With DFT (PBEsol), we obtain for a tetragonal Pt5Ni4(110) slab [I4/mmm] (5.7 Å thick film) an E_vac − E_F of 5.49 eV.
With hybrid DFT (HSE06), we obtain for the (100) surface of Ni3Si [I4/mmm] (7.0 Å film) an E_vac − E_F of 4.74 eV.
With DFT (r2SCAN), we obtain for a tetragonal MoAl4(100) slab [I4/m] (9.8 Å thick film) an E_vac − E_F of 4.65 eV.
With r²SCAN+rVV10, we obtain for a trigonal LaScNi2Si2(11-20) slab [P-3m1] (6.2 Å thick film) an E_vac − E_F of 3.81 eV.
Calculations on the (100) facet of tetragonal cobalt distannide (CoSn2) [I4/mcm] (12.6 Å thick film) with GAM yield an E_vac − E_F of 4.08 eV.
Calculations on a tetragonal ZrTiPdIn(110) slab [P4mm] (8.5 Å thick film) with HSEsol yield an E_vac − E_F of 4.07 eV.
With DFT (PBEsol), we obtain for a tetragonal TaRu3Ge2(110) slab [P4/mmm] (8.5 Å thick film) an E_vac − E_F of 4.62 eV.
With DFT (LDA), we obtain for a (100) slab of Tc2P3 (around 10 angstroms thick, outermost phosphorus swapped out for arsenic) an E_vac − E_F of 5.12 eV.
Calculations on a tetragonal Ti5Co4Al(101) slab [P4/mmm] (8.5 Å thick film) with DFT (r2SCAN) (remark: doubtful) yield an E_vac − E_F of 4.03 eV.
With hybrid DFT (HSE06), we obtain for the (110) surface of Ti2MoCu [P4/mmm] (8.9 Å film) an E_vac − E_F of 4.45 eV.
Calculations on a hexagonal Hf3Ir3GaGe2(10-10) slab [P-62m] (22.5 Å thick film) with r²SCAN+D3(BJ)-ATM yield an E_vac − E_F of 4.12 eV.
With DFT (PBEsol), we obtain for a monoclinic La2Co2Ge2N(010) slab [C2/m] (3.9 Å thick film) an E_vac − E_F of 3.58 eV.
With DFT (LDA), we obtain for a (100) slab of CaScTaIr2 (around 9 angstroms thick, outermost iridium swapped out for rhodium) (remark: doubtful) an E_vac − E_F of 3.09 eV.
With DFT (PBEsol), we obtain for a trigonal PdNi(11-20) slab [P3m1] (5.3 Å thick film) an E_vac − E_F of 4.90 eV.
Calculations on a rhombohedral Hf6Zn7(10-11) slab [R-3m] (4.4 Å thick film) with vdW-DF3-opt2 yield an E_vac − E_F of 3.85 eV.
Calculations on a (10-10) slab of Sc3NiAl3Si2 (slab thickness of about 11 Å, indexed in the ordered cell, Sc atoms nearest the surface replaced with Y) with DFT (PBEsol) yield an E_vac − E_F of 2.87 eV.